Computed values

cubic trinickel silicide (Pm-3m), silver-on-silicon substitution
functional: DFT-r2SCAN
Bader charge of Ag: -0.14 e
magnetic moment of Ag: 0.03 μB
relaxation volume: 7.5 Å³
shortest Ag-Ni distance: 2.54 Å

wurtzite aluminum nitride, pair made of a boron-on-aluminum substitution and a boron-on-aluminum substitution, charge -1, spin 1/2, about C1 symmetry, nucleus: B with 3 N at 1.58 to 1.59 Å, part of the defect and with the most spin
functional: DFT-HSE06
remark: this charge is never the stable one; in a test radical the isotropic part was over 25% off the all-electron value
isotropic ¹¹B hyperfine coupling a: 94.4 MHz
axial ¹¹B hyperfine coupling b (A∥ = a + 2b): 32.8 MHz

Mn interstitial in a-HfSiO4, q = +2 e, Fermi level in mid-gap, arithmetic mean over the global-minimum sites of the cells
functional: PBEsol on r²SCAN geometries
remark: not checked against measurements; a learned potential made the glass
solution energy (against bulk Mn): 0.33 eV
solution energy (against a free Mn atom): -4.22 eV

cubic BAs (F-43m), Ge on B's site, in its lowest form at each charge
functional: DFT-r2SCAN
remark: not checked against measurements
isotropic principal value of the elastic dipole (positive if it expands the crystal) (charge 0): 13.8 eV

zircon (ZrSiO4), pair made of an yttrium-on-zirconium substitution and a lanthanum-on-zirconium substitution, charge 0, spin 1, about C1 symmetry, nucleus: Y with 8 O at 2.20 to 2.62 Å, part of the defect, 6.04 Å from the atom with the most spin
functional: PBEsol on HSE06 geometries
remark: the defect's images may have set the spin's place; the isotropic part lacks core polarization
isotropic ⁸⁹Y hyperfine coupling a: 1.87 MHz
axial ⁸⁹Y hyperfine coupling b (A∥ = a + 2b): -0.93 MHz

(Ge)(O)(Si)Si dangling-bond center, with the DB on the central Si, near the SiO2/Si0.5Ge0.5(001) interface (Si0.5Ge0.5 coherently strained to Si), 0.7 Å into the Si0.5Ge0.5 from interface 2, total charge 0, reaction: Si• + HF → Si-F + H
functional: DFT-r2SCAN
remark: one path at one site in one model; the released atom ends up bonded, not free; an end point may not be fully relaxed; more than one step, with one saddle converged; the path dips below its start; the path dips below its end; only H's modes are counted, with one too many at the saddle; not checked against measurements
zero-point correction to the forward barrier (with hydrogen): -0.039 eV
zero-point correction to the forward barrier (with deuterium): -0.028 eV
zero-point correction to the reverse barrier (with hydrogen): 0.063 eV
zero-point correction to the reverse barrier (with deuterium): 0.044 eV
zero-point correction to the reaction energy (with hydrogen): -0.101 eV
zero-point correction to the reaction energy (with deuterium): -0.072 eV

HCOOH* dissociating to HCOO* + H* on Ir(111) at 2.5 Me-amd/nm², 1.61 nm² cell, Me-amd: N,N'-dimethylacetamidinate
functional: rev-vdW-DF2
remark: not checked against measurements
reaction energy (each species adsorbed separately): -0.49 eV

amorphous In-Zn oxide (In:Zn = 5:1), O atom (bonded to 4 In; 3.49 Å from the defect) at an O vacancy (charge 0; the missing O was bonded to 3 In; nearest metals In at 2.3 Å, In at 2.3 Å, In at 2.4 Å, In at 2.8 Å and In at 3.2 Å)
functional: DFT-r2SCAN
remark: not checked against measurements; a learned potential made the glass; with the core hole its sign may differ
initial-state O 1s binding-energy shift (relative to its element's mean in the defect-free film): 0.29 eV
initial-state O 1s binding-energy shift (relative to the same atom without the defect): 0.10 eV

the reaction Ni(CH2CHCH2)(Cp)* → Ni(CH2CHCH2)* + (Cp)* on Ni/Si-terminated NiSi(111) precovered with 5.2 Cl per nm², 1.16 nm² cell
functional: r²SCAN+rVV10//rev-vdW-DF2
remark: the same calculation in rev-vdW-DF2 missed its lab check on clean surfaces' barriers; the saddle has no imaginary mode on a rigid slab; the layer rearranges into a higher form than its reference, and a lower one may exist; the search may have missed a lower arrangement of the layer; DFT didn't follow the whole path
activation barrier from the adsorbed reactant: 0.56 eV
energy of the transition state relative to the gas-phase reactant: -0.17 eV

perovskite-structured RbNbO3, stress-free, space group Amm2, pseudocubic axes a ≤ b ≤ c, single domain at 0 K and fixed strain
functional: DFT-PBEsol
remark: the same calculation in r2SCAN+rVV10 missed its lab check; the perovskite cell is probably only metastable; a very soft mode makes the permittivity uncertain along one axis; the soft mode is very sensitive to the pseudopotentials; the cell is polar, so this may be a frozen ferroelectric's response; one mode may be slightly unstable
lowest principal static permittivity: 14.4
middle principal static permittivity: 20.8
highest principal static permittivity: 1300

Al_Si defect near the interface of SiO2 with the polar faces of Al0.25Ga0.75N, 5.7 Å from the N-face Al0.25Ga0.75N (000-1) interface (interface 2) into the amorphous SiO2, bonded to 4 O
functional: TASK
remark: one site in one model; a metastable level in HSE06; includes a wider rearrangement of the stack; involves a charge at which the stack's own anions bond to each other; not converged with the cell's size; the same calculation in HSE06 missed its lab check
transition level above valence band of Al0.25Ga0.75N (+2/+1): 0.06 eV

single Ag atom adsorbed at the B step edge (triangular microfacet) of Ru(0001)
functional: transition-state theory on PBEsol
remark: the same calculation in r2SCAN+rVV10 missed its lab check on barriers
rate per path of hopping on the terrace (25 °C): 5.3e+10 s⁻¹

amorphous indium zinc oxide with an atomic In:Zn ratio of 1:3, Zn atom (neighbours O at 1.92, 1.97 and 2.27 Å; H at 1.59 Å; nearest metal Zn at 2.56 Å; 1.59 Å from the defect) at interstitial H (charge -1; as H on metal; nearest metals Zn at 1.6 Å, Zn at 1.7 Å, In at 3.0 Å, Zn at 3.0 Å and In at 3.1 Å)
functional: r²SCAN ΔSCF
remark: not checked against measurements; a learned potential made the glass; the structure isn't a minimum in HSE06; usually not the lowest form at this charge; without the cell's charged background, about 0.2 eV higher per unit of positive charge
core-level Zn 2p binding-energy shift (relative to its element's mean in the defect-free film): 0.36 eV

HZO (Pc), pair made of a missing oxygen atom and a gallium-on-hafnium substitution, polar orthorhombic phase, Hf and Zr in alternate (001) planes, charge -2, spin 1/2, on the O site with 2 Hf and 1 Zr at a mean 2.11 Å, about C1 symmetry, nucleus: Ga with 2 O at 1.97 to 2.04 Å, part of the defect, 3.05 Å from the atom with the most spin
functional: DFT-HSE06
remark: the isotropic part lacks core polarization
principal ⁶⁹Ga hyperfine value (smallest in size): 612 MHz
principal ⁶⁹Ga hyperfine value (middle in size): 616 MHz
principal ⁶⁹Ga hyperfine value (largest in size): 778 MHz

non-crystalline Ga2O3, Ga atom (with a share of the trapped electrons; neighbours O at 1.93, 1.96, 1.98 and 1.98 Å; nearest metal Ga at 2.53 Å; 1.55 Å from the defect) at an O vacancy (charge 0; the missing O was bonded to 3 Ga; nearest metals Ga at 1.4 Å, Ga at 1.5 Å, Ga at 2.3 Å, Ga at 3.3 Å and Ga at 3.3 Å)
functional: HSE06 ΔSCF on r²SCAN geometries
remark: not checked against measurements; a learned potential made the glass
core-level Ga 2p binding-energy shift (relative to its element's mean in the defect-free film): -0.32 eV

zinc-blende gallium arsenide (F-43m), osmium-on-gallium substitution, charge 0, spin 1/2, about C3v symmetry, nucleus: As with 4 Ga at 2.45 to 2.46 Å, 6.24 Å from the atom with the most spin, mean of 3 alike
functional: DD-PBE0 on HSE06 geometries
remark: sensitive to the k-mesh
quadrupole coupling eQVzz/h of ⁷⁵As: 7.19 MHz
net spin on the atom (in its Voronoi cell): 0.020 electrons